Computed values

Crystal & Symmetry & Case & Method & Lattice constant a [Å] & Mean distance from the doped site to its 2 nearest neighbours [Å] & Change in volume per atom [%] \\
\hline
Cs$_2$F$_6$NaTl & Fm$\bar{3}$m & O at the F position, doped with 16.7% oxygen & r2SCAN & 9.011 & 2.300 & 0.630 \\